Simulation summary

In3 Li2 (P4/mmm) by r²SCAN -> hyperbolic window width ΔE 0.00 eV, chroma C* 1, lightness index L* 94, a* (redness/greenness) -1, colour coordinate b* 1, lowest of the three principal plasma energies 5.15 eV
SnTe (Pm-3m) by r²SCAN -> hyperbolic window width ΔE 0.00 eV, chroma C* 11, lightness index L* 80, a* (redness/greenness) -2, colour coordinate b* -11, lowest of the three principal plasma energies 6.38 eV